Computed values

## one Re atom on free-standing monolayer 1H-WSe2 with two neighbouring empty Se columns
r2SCAN+rVV10 results
remark: this method missed its lab check; at its deepest site the atom has taken the place of one W, which it pushed off
binding energy (at its deepest site, against the free atom, positive if bound): 5.87 eV
energy relative to bulk Re (at its deepest site): 2.09 eV
energy relative to an adatom on the pristine sheet (at its deepest site): -5.05 eV

## reaction HBr* → Br* + H* on Sc/Si-terminated ScSi(010) (axes c < a < b)
optB88-vdW//rev-vdW-DF2 results
remark: not checked against measurements
reaction energy (each species adsorbed separately): -2.70 eV

## monoclinic HfO2, Mg_Hf–S_O complex, q = +4, 3-coordinate O site, point group C1
PBEsol at r2SCAN's lattice results
mean distance from S to 2 O neighbours (for the defect's S): 1.534 Å

## reaction SiH2I2* → SiHI2* + H* on Ru/Si-terminated CsCl-type RuSi(110) precovered with 7.2 Cl per nm², supercell area of 0.97 nm²
harmonic transition-state theory on r2SCAN+rVV10//rev-vdW-DF2 results
remark: the same calculation in rev-vdW-DF2 missed its lab check on clean surfaces' barriers; the layer rearranges into a higher form than its reference, and a lower one may exist; the surface itself rearranges
log10 of the backward rate constant in s⁻¹ (300 °C, per site at unit coverages): 4.8

## a Si vacancy near the interface of Si4O5N2 on Si(001), 7.7 Å into the Si from interface 1, at a site bonded to 4 Si
HSE results
remark: one site in one model; a nearby site is lower; a lower state of another sort isn't counted; a broken-symmetry spin state; this method missed its lab check
transition level above valence band of Si (+1/0): 0.08 eV
transition level below conduction band of Si (+1/0): 1.05 eV
transition level above valence band of amorphous Si4O5N2 (+1/0): 2.60 eV
transition level below conduction band of amorphous Si4O5N2 (+1/0): 3.41 eV

## overall reaction CoH(PF3)4(g) + (1/4)HCHO(g) → Co(s) + 4PF3(g) + (1/4)CH4(g) + (1/4)H2O(g)
r2SCAN+rVV10//rev-vdW-DF2 results
remark: this method missed its lab check, putting depositions too far uphill
electronic reaction energy: 2.20 eV
reaction free energy with each gas at 1 bar (200 °C): -0.49 eV
reaction free energy with each gas at 1 bar (300 °C): -1.01 eV
reaction free energy with each gas at 1 bar (400 °C): -1.52 eV

## gaseous YH(tBu)2, name: bis(tert-butyl)hydridoyttrium
B2GP-PLYP-D3(BJ)//ωB97X-D3(BJ) results
remark: not checked against measurements
vertical ionization energy: 7.25 eV
adiabatic ionization energy (the cation is rearranged): 6.46 eV
adiabatic electron affinity (the anion is rearranged): 0.64 eV
anion vertical detachment energy (the anion is rearranged): 0.80 eV

## reaction SiH2I2* → SiH2I* + I* on Si-terminated IrSi(011) (axes b < a < c) precovered with 2.5 CH2CHCH2 per nm², supercell area of 1.57 nm²
harmonic transition-state theory on optB88-vdW//rev-vdW-DF2 results
remark: the same calculation in rev-vdW-DF2 missed its lab check on clean surfaces' barriers; the saddle is mainly another motion than the bond's breaking
log10 of the backward rate constant in s⁻¹ (300 °C, per site at unit coverages): -9.5

## the gas-phase dissociative electron attachment e⁻ + Co(SiH3)(CO)4 → Co(SiH3)(CO)3⁻ (rearranged) + CO
B2GP-PLYP-D3(BJ)//ωB97X-D3(BJ) results
remark: not checked against measurements; the double hybrid and the other functionals disagree; spin-contaminated
thermochemical threshold energy at 0 K: 1.43 eV

## hexagonal La2O3, Hf_La–H_i complex, charge -1, spin 1/2, about Cs symmetry, nucleus: La with 7 O at 2.33 to 2.76 Å, 4.07 Å from the atom with the most spin, mean of 2 alike
PBEsol on HSE06 geometries results
remark: a lower, rearranged state exists; the cell is far too small for this state
net spin on the atom (in its Voronoi cell): 0.006 electrons

## zinc-blende GaP [F-43m], interstitial Mo
DD-RSH-CAM results
remark: a lower state may be missing; a charge may not be stable; this method missed its lab check
highest stable charge: 3 e

## V_As near the interface of coherently strained Al0.25Ga0.75As on GaAs(001), 6.4 Å into the GaAs from interface 1, site bonded to 4 Ga
HSE results
remark: one site in one model
net spin moment (charge state 0): 1 μB
shortest distance across the vacancy, Ga-Ga (charge state 0): 2.89 Å
largest Hirshfeld spin of one atom, on Ga (charge state 0): 0.31 μB

## reaction Ir(EtCp)(chd)* → Ir(EtCp)* + chd* on Ir(211) precovered with 7.7 CO per nm², 1.82 nm² cell, chd: 1,3-cyclohexadiene
RPBE//rev-vdW-DF2 results
remark: the barrier may be far too high, as the path may not begin at the reactant's lowest pose; the saddle has no imaginary mode on a rigid slab
energy of the transition state relative to the gas-phase reactant: 3.70 eV

## the reaction Ru(EtCp)* → Ru* + (EtCp)* on Al/Ru-terminated RuAl(110)
optB88-vdW//rev-vdW-DF2 results
remark: this method puts whole depositions too far uphill
reaction energy (each species adsorbed separately): 1.06 eV

## Zn/W co-doped rocksalt AlN with 12.5% Zn and 4.17% W on the cation sites, cell and ions relaxed to zero stress, single Al40Zn6W2N48 SQS cell
GGA-PBEsol results
remark: the same calculation in r2SCAN+rVV10 missed its lab check
energy relative to the wurtzite phase: 217.5 meV per formula unit

## In-Ga-O in the amorphous phase (In:Ga at. ratio 1:2), Ga atom (bonded to 4 O; 3.95 Å from the defect) (the lower in shift of 2 such) at interstitial H (charge -1; as a hydroxyl; nearest metals Ga at 2.5 Å, In at 2.7 Å, Ga at 3.1 Å, In at 3.2 Å and Ga at 3.2 Å)
r²SCAN results
remark: not checked against measurements; a learned potential made the glass; the structure isn't a minimum in HSE06; metals trap two of the electrons, and in HSE06 such forms are almost never as stable as charge +1; includes a lasting rearrangement of the glass; without the cell's charged background, about 0.2 eV higher per unit of positive charge; with the core hole its sign may differ
initial-state Ga 1s binding-energy shift (relative to its element's mean in the defect-free film): -0.20 eV
initial-state Ga 1s binding-energy shift (relative to the same atom without the defect): 0.16 eV

## amorphous In-Ga-Zn oxide (In:Ga:Zn = 3:2:1), In atom (bonded to 6 O; 3.95 Å from the defect) at an O vacancy holding one H (charge +1; as H on metal; the missing O was bonded to 1 In, 1 Ga and 1 Zn; nearest metals Ga at 1.8 Å, Zn at 1.9 Å, In at 2.3 Å, Ga at 3.2 Å and Ga at 3.5 Å)
r²SCAN results
remark: such values missed their lab check, which had only other elements; a learned potential made the glass
quadrupole coupling C_Q of ¹¹⁵In: -158 MHz
field-gradient asymmetry η: 0.84

## clean (1-102) facet of α-phase Al2O3, ordered monolayer of the thiol C8H18S (R-SH → RS* + H*, R = octyl, H* on a surface anion), 4.11 × 10¹⁴ molecules/cm², 1 per cell
BEEF-vdW on rev-vdW-DF2 geometries results
remark: this kind of calculation missed its lab check; such changes were mostly too negative
change in work function on coating (the step in the vacuum level, with no band bending): 0.32 eV

## vacancy-compensated Sc-doped HfO2 in the antipolar Pbca structure, 12.5% Sc on cation sites, 3.12% V_O on O sites, film constrained in plane to the (001) net of the polar phase, biaxially strained by +2%, own lowest-energy orientation, alloy modeled by one Hf28Sc4O62 SQS
DFT-LDA results
remark: not checked against measurements
shortest edge of the pseudocubic cell: 4.887 Å
middle edge of the pseudocubic cell: 5.086 Å
longest edge of the pseudocubic cell: 5.257 Å

## rutile SnO2 [P4_2/mnm], Sb_Sn–Vac_Sn complex, charge -2, spin 1/2, about C1 symmetry, nucleus: O with 3 Sn at 2.07 to 2.09 Å, 2.62 Å from the atom with the most spin
HSE results
remark: not fully relaxed
isotropic ¹⁷O hyperfine coupling a: -13.1 MHz
axial ¹⁷O hyperfine coupling b (A∥ = a + 2b): -12.0 MHz
quadrupole coupling eQVzz/h of ¹⁷O: 5.82 MHz
field-gradient asymmetry η: 0.08
net spin on the atom (in its Voronoi cell): 0.064 electrons
net s spin on the atom (in its PAW sphere): 0.002 electrons

## one-layer AlInSeTe2 sheet isostructural with α-In2Se3, atomic layers Te-Al-Se-In-Te counted from the bottom, AbCaB phase, octahedral–octahedral, middle anion central, independently optimized lattice, zero at the polar form with the fourfold cation beneath
r²SCAN results
remark: not checked against measurements
energy relative to the polar form: 609.49 meV per 5-atom cell

## wurtzite GaN [P63mc], Hg on Ga's site, charge 0, spin 1/2, about Cs symmetry, nucleus: N with 3 Ga at 1.94 to 1.95 Å and 1 Hg at 2.32 Å, with the most spin
r2SCAN on HSE06 geometries results
quadrupole coupling eQVzz/h of ¹⁴N: 3.23 MHz
net spin on the atom (in its Voronoi cell): 0.473 electrons

## bare Al(111) substrate, ordered monolayer of the alkyne C10H18 (R-C≡CH → RCC* + ½ H2, R = octyl), 4.15 × 10¹⁴ molecules/cm², 2 per cell
rev-vdW-DF2 results
remark: not checked against measurements; a thicker slab binds a little more weakly
reaction energy per molecule (from the uncoated surface and the gas, negative if favourable): -1.12 eV
reaction energy per area (from the uncoated surface and the gas, negative if favourable): -4.7 eV/nm²

## Pca2_1 Hf0.5Zr0.5O2(111) ferroelectric capacitor with Ir(111) electrodes under short-circuit boundary conditions, 6 cation planes thick, ordered alloy, fcc Ir strained to fit the film, abrupt single-domain model, polarization counted from cubic fluorite, with 1/2 F added for each outermost cation at its top interface, polarized toward the top interface
PBEsol on r2SCAN+rVV10 geometries results
remark: not checked against measurements
shift of the top interface's electron barrier from the stoichiometric interface's: 0.17 eV

## amorphous Ga2O3, Ga atom (bonded to 5 O at 1.90 to 1.93 Å), defect-free, quenched sample 7
LAK on r2SCAN geometries results
remark: such values missed their lab check; a learned potential made the glass
quadrupole coupling C_Q of ⁷¹Ga: -15.6 MHz

## gas-phase dissociative electron attachment e⁻ + YEt2(NH2) → YEt2⁻ (rearranged) + NH2
CCSD(T)//ωB97X-D3(BJ) results
remark: not checked against measurements
thermochemical threshold energy at 0 K: 3.29 eV

## diffusion of the interstitial O along the coincidence interface of Al3Sc(111) with Si-terminated 3C-SiC(111), lattices matched 4:13 by surface cells, in-plane rotation 13.9°, SiC lattice strained to fit by 4.1% and 4.1%
RPBE results
remark: the same calculation in r2SCAN missed its lab check; an idealized interface
segregation energy from the same defect in bulk Al3Sc (negative if bound): -1.28 eV

## amorphous In-Ga-Zn oxide (In:Ga:Zn = 2:3:1), O atom (bonded to 2 In and 2 Ga; to 1 In and 2 Ga without the defect; 2.94 Å from the defect) at an O vacancy holding one H (charge +1; as H on metal; the missing O was bonded to 1 In, 2 Ga and 1 Zn; nearest metals Ga at 1.8 Å, Zn at 2.2 Å, In at 2.4 Å, Ga at 3.1 Å and Zn at 3.5 Å)
LAK on r2SCAN geometries results
remark: such values missed their lab check; a learned potential made the glass; includes a lasting rearrangement of the glass
quadrupole coupling C_Q of ¹⁷O: 2.62 MHz

## ZnEt2 adsorbed on bare tetragonal SrTiO3(001), SrO-ended, non-dissociative adsorption, θ = 0.83 nm⁻²
r2SCAN+rVV10 results
remark: the real surface's reconstruction is left out
deformation energy of the surface: 0.20 eV
deformation energy of the adsorbate: 0.61 eV
interaction energy of the deformed adsorbate and surface: -2.36 eV
nonlocal dispersion term of the adsorption energy: -0.41 eV

## α-cristobalite SiO2(101) slab bearing 4.9 single silanols (≡Si-OH) per square nanometer of surface, band of the Hf-O stretch of O bonded to Ge and Hf (mixed with the skeletal bend at Ge bonded to four O; one mode per cell) at the reacting site after the step Ge-O-H* + Hf(NMe2)4 → Ge-O-Hf(NMe2)3* + HNMe2 (earlier: GeCl4 binds at O-H and loses Cl as HCl, then H2O replaces the grafted group's Cl with OH, releasing HCl (three times)), 1.6 nm² surface cell
rev-vdW-DF2 results
remark: the product may have lower forms
mean length of the stretching bonds: 2.049 Å

## amorphous Ga-Zn oxide (Ga:Zn = 1:5), Zn atom (bonded to 4 O; 3.14 Å from the defect) at an O vacancy (charge 0; the missing O was bonded to 4 Zn; nearest metals Zn at 1.6 Å, Zn at 1.7 Å, Zn at 1.7 Å, Zn at 2.0 Å and Zn at 3.1 Å)
LAK on r2SCAN geometries results
remark: such values missed their lab check; a learned potential made the glass
quadrupole coupling C_Q of ⁶⁷Zn: 23.3 MHz

## Me-amd* + BH2* formation from BH2N(C(CH3)(NCH3))(CH3)* on a (0001)-oriented Ru surface, Me-amd: N,N'-dimethylacetamidinate
r2SCAN+rVV10//rev-vdW-DF2 results
remark: the same calculation in rev-vdW-DF2 missed its lab check; a lower, chelated state may have been missed
activation barrier from the adsorbed reactant: 0.94 eV